Calculated properties

[r2SCAN] IrSbAs [P21/c]: calculated band gap = 0.96 eV; vs experiment: IrSbAs (phase not stated): band gap 0.4 eV (ceramic, approximate thermal gap, sintered sample, data up to 800 K, resistivity versus temperature)
[PBEsol] LaMn3Ge2 [P63/mmc], (10-10) surface, 3.5 Å film: mean distance to the nearest neighbour = 2.579 Å, distance between the film's outermost nuclei = 2.577 Å, shortest distance between two atoms = 2.430 Å
[PBEsol] SnMg6O8 [Fm-3m]: elastic constant C44 = 114.3 GPa, Poisson's ratio (Hill average) = 0.213
[SCAN+rVV10] α-MoO3 [Pnma], Li substituting for Mo, 25% Li: net spin moment of the cell = 3 μB, largest spin moment on one atom = 0.868 μB
[HISS] Al3CuY2 [P3m1]: density of states within about 0.2 eV of the Fermi level = 0.288 states/eV per atom
[SCAN+rVV10] InBi3Se6 [Cmc21], (110)-oriented surface, 8.9 Å film (remark: doubtful: it includes the strain energy of another functional's geometry): surface energy = 0.22 J/m2
[vdW-DF2] Bi2PdNiZr2 [Pmm2]: density of states within about 0.4 eV of the Fermi level = 0.760 states/eV per atom
[PBEsol] rock-salt SnTe [Fm-3m], V substituting for Sn, 1 in 16: lattice constant a = 6.246 Å, mean distance from the doped site to its 6 nearest neighbours = 2.891 Å, change in volume per atom = -2.114 %
[PBEsol] Ga2In3As3Sb2 [Imm2]: shear modulus (Hill average) = 25.83 GPa, Young's modulus (Hill average) = 66.66 GPa, Poisson's ratio (Hill average) = 0.290, Vickers hardness (empirical estimate) = 3.900 GPa, longitudinal speed of sound in a polycrystal = 3.957 km/s, transverse speed of sound in a polycrystal = 2.151 km/s
[SG4] CuAuPtTi [I-4m2], neutral vacancy on the gold sublattice, 32-atom cell: density of states within about 0.4 eV of the Fermi level = 0.666 states/eV per atom
[HSE06] MgZn3Se3Te [P3m1], neutral Te-on-Se antisite (next to 1 Mg and 3 Zn), 32-atom cell, from the pure elements: formation energy = 0.58 eV
[r2SCAN] Ni3PtFe3 [I4mm], (100)-oriented surface, 5.1 Å film (remark: doubtful: the cells may differ in a second way, such as a distortion that only some of them made, so their differences needn't come from the stated change): work function = 4.43 eV
[r2SCAN] MgHgS2 [R-3m], (11-20) surface, 5.9 Å film: electron affinity = 3.59 eV
[r²SCAN+SOC] Sc2C [P-3m1], Cd substituting for Sc, 1 in 18: substitution energy = 1.35 eV
[B1WC] Sr2NbN3 [C2/c], Ir substituting for Nb, 1 in 4: calculated widest gap near the Fermi level = 1.644 eV, calculated gap between filled and empty levels = 1.644 eV
[r2SCAN] Cu2NiLa [P-1], (001)-oriented surface, 6.0 Å film: surface energy = 1.29 J/m2
[r2SCAN] InCu10La [Pmmm], neutral vacancy on the copper sublattice (site 3 of 5), 24-atom cell: mean outward shift of the defect site's first shell of neighbours = -0.038 Å, largest shift of a host atom = 0.152 Å
[MACE-MPA-0 (machine-learned potential)] InNiPdY [F-43m], (110)-oriented surface, 9.3 Å film: surface energy = 0.86 J/m2
[HISS] Co2Pt3Ni4 [C2/m], (001) surface, 11.1 Å film (remark: doubtful: it includes the strain energy of another functional's geometry): surface energy = 1.60 J/m2
[vdW-DF2] Be2Ge2PAs3 [C2], lead-on-germanium substitution, 1 in 8 (remark: doubtful: it includes the strain energy of another functional's geometry): substitution energy = 0.97 eV
[MS0] HfZr5P2As2 [Cm] (remark: doubtful: it includes the strain energy of another functional's geometry): formation energy = -0.98 eV/atom
[optB86b-vdW] In3As2Sb [P-3m1]: density of states within about 0.4 eV of the Fermi level = 0.493 states/eV per atom
[r2SCAN] IrMo3Ta4 [Pmmm], neutral vacancy on the tantalum sublattice (next to 2 Ir and 6 Mo), 32-atom cell, from the pure elements: formation energy = 4.56 eV
[B1WC] Si2CN4 [Pc], palladium-on-silicon substitution, 1 in 8: calculated widest gap near the Fermi level = 2.456 eV, calculated gap between filled and empty levels = 1.369 eV
[PBEsol+D3] NaO [Cmce], (110) surface, 4.3 Å film: ionization energy = 2.69 eV
[LDA] Ni5Ru4V4 [I4/m], (100)-oriented surface, 13.8 Å film: density of states within about 0.2 eV of the Fermi level = 0.971 states/eV per atom
[DD-RSH-CAM] PdMg2O4 [Cmmm]: calculated widest gap near the Fermi level = 5.026 eV, calculated gap between filled and empty levels = 5.026 eV
[HSE12s] TiS [P-6m2], carbon-on-sulfur substitution, 1 in 27: density of states within about 0.4 eV of the Fermi level = 0.213 states/eV per atom
[HSE06] ordered Cs0.4Li0.6Br [C2/m], (010)-oriented surface, 4.3 Å film: calculated band gap = 5.65 eV
[LDA] Al2Ga2YLa [P-3m1], neutral lanthanum interstitial, 24-atom cell: density of states within about 0.4 eV of the Fermi level = 0.419 states/eV per atom
[r2SCAN] Ta4N5 [I4/m]: density of states within about 0.2 eV of the Fermi level = 0.163 states/eV per atom
[PBEsol] Y6AsSe5 [C2/m], (010) surface, 18.1 Å film: density of states within about 0.2 eV of the Fermi level = 0.462 states/eV per atom